Simulation summary

| Crystal | Symmetry | Case | Method | Remark | Result | lab value |
|---|---|---|---|---|---|---|
| WRuAl2 | P4/mmm | - | HISS | - | DOS within ~0.2 eV of EF 0.500 states/eV per atom; Fermi-surface average of vF 6.331 10⁵ m/s | - |
| GaAl2BN4 | R3m, no. 160 | - | TASK | - | effective mass of electrons 0.39 m₀ | - |
| Ta2Nb3CN4 | P-6m2 | - | DFT (PBEsol) | - | cell length a 2.950 angstrom; unit cell dimension c 14.28 angstrom; density 10.94 g cm⁻³; ⟨dNN⟩ 2.213 angstrom | - |
| CdGa2Se4 | P-42m, no. 111 | - | PET-OMat-S (machine-learned potential) | - | lowest zone-center optical phonon frequency (negative if imaginary) 56.45 cm-1 | - |
| TaNbGe | I4mm, no. 107 | - | DFT (r2SCAN) | - | product of resistivity and electron mean free path in the ab plane 16.71 10⁻¹⁶ Ω m²; ρλ product along [001] 9.924 10⁻¹⁶ Ω m² | - |
| Mg4PdAu3Al2 | C2 | - | DFT (PBEsol) | doubtful: the k-mesh, or the interpolation on it, may be too coarse | Γ-point frequency of the computational cell's topmost phonon branch 367.9 cm-1 | - |
| In3Ga2Al2Sb7 | R3m, no. 160 | - | PET-OMAD-S+D3(BJ) (machine-learned potential) | without LO-TO splitting | highest optical phonon frequency at Γ 325 cm-1 | - |
| AsF4 | P1, no. 1 | at 1.5 GPa | MACE-MPA-0+D3(BJ) (machine-learned potential) | - | lowest zone-center optical phonon frequency (negative if imaginary) 57.35 cm-1 | - |
| Mo2CSi | Pmn21 | - | DFT (r2SCAN) | - | electron-phonon resistivity at 300 K 77.9 μΩ-cm | - |
| Al2SiS | I-42d | +2% uniaxial strain along [100], other dimensions held | DFT (LDA) | - | calculated direct gap Eg,dir 1.460 eV | - |
| GeBiTe3 | R-3, no. 148 | +3% uniaxial strain along [1-100] | PET-OMat-S+D3(BJ) (machine-learned potential) | - | strain energy Es 3.092 meV/atom; uniaxial stress (+ tensile, − compressive) 1.004 GPa | - |
| Mg2Ge3 | Pnnm, no. 58 | - | DFT (r2SCAN) | - | V/N 20.7 A^3/atom | - |
| In2ScAl2N5 | R3m, no. 160 | - | hybrid DFT (HSE06) | - | calculated direct gap Eg,dir 2.220 eV | - |
| Mg2AlIn3O8 | R-3m, no. 166 | - | MACE-MPA-0 (machine-learned potential) | - | elastic stiffness coefficient c44 60.42 GPa; Poisson's ratio νH in the Hill approximation 0.301; polycrystalline longitudinal sound velocity 6.536 km/s; vt (polycrystal) 3.487 km/s; ΘD (elastic) 502.2 K | - |
| In2Ga4AlN7 | Imm2, no. 44 | - | PET-OMAD-S+D3(BJ) (machine-learned potential) | - | V/N 12.1 A^3/atom | - |
| Ge3S4Se2 | P3m1 | - | rVV10 | - | DOS within ~0.2 eV of EF 0.202 states/eV per atom; Hill shear modulus 17.52 GPa; Hill-averaged Young's modulus 45.79 GPa; elastic stiffness coefficient c11 110.4 GPa; elastic stiffness coefficient c12 48.15 GPa; elastic stiffness coefficient c13 18.57 GPa | - |
| Si5CGe4 | I-4m2 | +1.2% shear strain between [110] and [001] | HSE03 | - | DOS within ~0.2 eV of EF 0.019 states/eV per atom; strain energy Es 0.697 meV/atom; shear stress σs 0.988 GPa | - |
| YCoSi | P4/nmm, no. 129 | - | PET-OMat-S (machine-learned potential) | - | V/N 17.4 A^3/atom | - |
| Rh10SnPb | C2/m, no. 12 | +2% uniaxial strain along [100], other dimensions held | DFT (r2SCAN) | without LO-TO splitting | highest optical phonon frequency at Γ 211 cm-1 | - |
| SnPb3O8 | Pm, no. 6 | - | DFT (LDA) | doubtful: it includes the strain energy of another functional's geometry | energy of mixing ΔE_mix (reference states: PbO2 and SnO2, both in space group Pnma) 9.675 meV/atom | - |
| CuPd2In3 | P-3m1, no. 164 | - | HSE12s | without LO-TO splitting | highest optical phonon frequency at Γ 150 cm-1 | - |
| BaRhAl6 | P4/mmm, no. 123 | - | PET-OMAD-S (machine-learned potential) | without LO-TO splitting | highest optical phonon frequency at Γ 355 cm-1 | - |
| SrBePH | P3m1, no. 156 | on the lattice of CaBePH | PET-OMAD-S (machine-learned potential) | - | lowest zone-center optical phonon frequency (negative if imaginary) 231.3 cm-1 | - |
| CrB-type ScSi | - | - | DFT (PBEsol) | without LO-TO splitting | highest optical phonon frequency at Γ 398 cm-1 | - |
| Cs2TeO4 | I4/mmm, no. 139 | - | SevenNet-l3i5 (machine-learned potential) | doubtful: it relaxed to a cell whose proportions differ from the given one's by over 8%; without LO-TO splitting | highest optical phonon frequency at Γ 673 cm-1 | - |
| Mg2Zn2SnSiO8 | C2/m | - | HSE12 | - | calculated direct gap Eg,dir 4.990 eV | - |
| Mg3P2 | P-3m1, no. 164 | - | DFT (r2SCAN) | - | heat of formation -0.78 eV atom⁻¹ | Mg3P2 (Ia-3): formation enthalpy = -464.6 kJ/mol (298 K, relative to white phosphorus) |
| Be3Mg5S6Se2 | P3m1, no. 156 | - | hybrid DFT (HSE06) | - | lowest zone-center optical phonon frequency (negative if imaginary) 28.64 cm-1 | - |
| Zr4SiGe3Te2Se2 | Fmm2, no. 42 | - | DFT (PBEsol) | - | Hill shear modulus 64.59 GPa; Hill-averaged Young's modulus 158.5 GPa; Γ-point frequency of the computational cell's topmost phonon branch 304.7 cm-1; energy of mixing ΔE_mix (reference states: Zr2Si2TeSe and Zr2Ge2TeSe, both in space group P4mm) 2.905 meV/atom; Poisson's ratio νH in the Hill approximation 0.227; polycrystalline longitudinal sound velocity 5.070 km/s | - |
| SnSi9 | R3m, no. 160 | on the lattice of GeSi9 | rev-vdW-DF2 | - | calculated VBM–CBM gap 0.00 eV | - |
| YRhPt | Imma, no. 74 | on the lattice of LaRhPt | HSE12s | - | calculated VBM–CBM gap 0.00 eV | - |
| HfTiNS | P-3m1 | - | MACE-MPA-0 (machine-learned potential) | - | lowest zone-center optical phonon frequency (negative if imaginary) 70.02 cm-1 | - |